First-principles data

- Nb3CN2 (space group P-6m2), W substituting for Nb (next to 3 C and 3 N), 1 in 12: PBE (remark: doubtful: it includes the strain energy of another functional's geometry) substitution energy 0.5 eV
- Nb2Se3Te (space group P3m1), under +1% of biaxial strain in the (0001) plane: PBE+D3(BJ) a 3.507 Å, c 12.36 Å
- TaWMoSi6 (space group Fmm2, No. 42): PET-MAD-S 1.6 (machine-learned potential) K0 179 GPa
- Ni2AlAs (space group Pmn2_1, No. 31): PET-OMat-S (machine-learned potential) lowest zone-centre optic mode frequency (negative when imaginary) 115.2 cm^-1
- Sc3InN4 (space group R-3m), (11-20) surface, 4.8 Å film: PBEsol WF 3.7 eV
- Ag2GeS3 (space group Cmc2_1, No. 36), (100) surface, 5.8 Å film: PBEsol electron affinity 4.2 eV
- ordered Ta0.25Nb0.75C (space group Pmm2, No. 25), substitutional vanadium on the Ta site, 1 in 4: PBEsol a 3.110 Å, lattice constant b 10.63 Å, c 5.387 Å, mean dopant-site bond length (CN = 6) 2.190 Å, relative change in volume per atom -1.117 %
- tetragonal scheelite BiVO4 (space group I4_1/a, No. 88), substitutional Pb on the Bi site (Pb_Bi), 1 in 4: PBE (remark: doubtful: it includes the strain energy of another functional's geometry) substitution energy 1.3 eV